Simulation summary

At the r²SCAN level, NaLiSnF6 (space group P312) (in the NaLiTiF6 lattice) shows a mean nearest-neighbour distance of 1.997 Å and an average nearest-neighbor distance at the 6-coordinate Sn site of 1.970 Å. At the GGA-PBEsol level, CsTlHgS2 (space group P2/c) (remark: doubtful) shows a direction-averaged hole mass mh (harmonic mean) of 0.812 m_0. At the r²SCAN level, Mg2CuGaSe4 (space group I-42m) (under uniaxial strain of +0.8% in the [110] direction) shows a minimum optical phonon frequency ω_min at the Γ point (imaginary modes negative) of 67.69 cm-1, a mean electronic dielectric constant ε∞ of 6.138 and an orientationally averaged refractive index in the long-wavelength limit of 2.478. According to GGA-PBEsol, CaAg2Ga (space group R-3m) has a minimum optical phonon frequency ω_min at the Γ point (imaginary modes negative) of 32.31 cm-1. According to r2SCAN+D3(BJ), AgGaP2Se5S (space group P1) has a V/N of 23.1 Å3/atom. According to r²SCAN, Ca2PtNiGe2 (space group P-4m2) has a ρ0 × λ (∥ c) of 32.66 10⁻¹⁶ Ω m². At the optB86b-vdW level, TiCu7 (space group Fm-3m) (on the lattice of TiIr7) shows an electronic density of states near the Fermi level (within about 0.2 eV) of 0.828 states/eV per atom and a spin polarization near EF of 55.46 %. At the r²SCAN level, FeIr7 (space group Fm-3m) (at p = 15 GPa) (remark: not the ground state) shows a length of lattice vector a of 7.563 Å, a theoretical density of 21.51 g cm⁻³, a mean nearest-neighbour distance of 2.674 Å, a shortest Ir nearest-neighbour distance of 2.674 Å, a d_max from Ir to its first coordination shell of 2.674 Å and a dilatation ΔV/V of -3.882 %.